DFT results

[HSE12s] monoclinic Fe9Ge (C2/m): calculated band gap = 0.0 eV
[r2SCAN+D3(BJ)-ATM] (11-20) hexagonal MgCu2In surface (P6_3/mmc), 10.9 Å thick layer: calculated band gap = 0.0 eV
[HSE06] WPt3Ni (C2/c): calculated band gap = 0.0 eV
[HSE06] MoRh3Zn2 (P4/mmm): calculated band gap = 0.0 eV
[HSE06+D3] monoclinic indium tribromide (C2/m), 2D slab, 1L: calculated band gap = 4.2 eV
[rev-vdW-DF2] monoclinic ZrTi2Se6 (C2/m): calculated band gap = 0.0 eV
[GGA-PBEsol] ordered Ba0.5Sr0.5, film, in (001) orientation,, ≈10 Å thick, Sr → Eu substitution at the outermost Sr sites: calculated band gap = 0.0 eV
[r²SCAN] (010) orthorhombic tellurium(IV) oxide surface (Fdd2), 7.9 Å thick layer: calculated band gap = 3.8 eV [measured: bulk TeO2 (P41212): optical gap 3.5 eV]
[vdW-DF-C09] (100) orthorhombic CaAu2Zn5 surface (Immm), 9.5 Å thick layer: calculated band gap = 0.0 eV
[HISS] monoclinic Sb2SSeTe (C2/m), 2D slab, 1L: calculated band gap = 1.0 eV
[HSE06] La5NS4 (I4/mmm), (110) surface, 8.6 Å film: calculated band gap = 0.0 eV
[HISS] GeSi5 (R32): calculated band gap = 1.2 eV
[r2SCAN+D3(BJ)] AsSeCl (P63mc), sheet, 3 layers: calculated band gap = 0.0 eV
[DSH] orthorhombic CsRbMgCdSb2 (Pmm2): calculated band gap = 1.1 eV
[HSE06] (10-10) hexagonal MnAl6Si2 surface (P-62m), 17.7 Å thick layer: calculated band gap = 0.0 eV
[GGA-PBEsol] (100) monoclinic BaMnAs2O8 surface (C2/m), 12.1 Å thick layer (remark: not the ground state): calculated band gap = 0.2 eV
[HISS] (10-11) trigonal CaMg2P2O8 surface (P-3), 7.7 Å thick layer: calculated band gap = 7.0 eV
[HSE06] (101) tetragonal Ca4PtAu surface (P4/mmm), 4.0 Å thick layer: calculated band gap = 0.0 eV
[HSE12s] (100) tetragonal FePt4 surface (I4/m), 6.1 Å thick layer: calculated band gap = 0.0 eV
[HSE06] (100) tetragonal TaSiP surface (P4/nmm), 10.2 Å thick layer: calculated band gap = 0.0 eV
[rev-vdW-DF2] Sr2Zn6Ga3 (P-62m), (10-10) surface, 20.0 Å film: calculated band gap = 0.0 eV
[r2SCAN50] tetragonal Mg8S6TeSe (I-42m): calculated band gap = 5.5 eV
[GGA-PBEsol] CaHfS3 (Pnma), (100) surface, 3.5 Å film: calculated band gap = 0.4 eV
[PBEsol+DMFT] cubic TiVRuSn (F-43m): calculated band gap = 0.3 eV
[HSE06] (10-11) rhombohedral Mg2In3 surface (R-3m), 11.5 Å thick layer: calculated band gap = 0.0 eV
[mBEEF] LiTl (Pm-3m), (110) surface, 21.7 Å film: calculated band gap = 0.0 eV
[r²SCAN] (110) tetragonal LuAu4 surface (I4/m), 14.1 Å thick layer: calculated band gap = 0.0 eV
[GGA-PBEsol] Ti2Al (P-62m), (10-10) surface, 4.3 Å film: calculated band gap = 0.0 eV
[rMS-RPBEl] YCu4As2 (P42/mnm), (100) surface, 7.3 Å film: calculated band gap = 0.0 eV
[r2SCAN+SOC] (10-10) rhombohedral Y4Ag2ZnAl surface (R-3m), 4.4 Å thick layer: calculated band gap = 0.0 eV
[WC] cubic ZrCu2Zn (Fm-3m): calculated band gap = 0.0 eV
[PBEsol+DMFT] rhombohedral Ni3AuC (R-3m): calculated band gap = 0.0 eV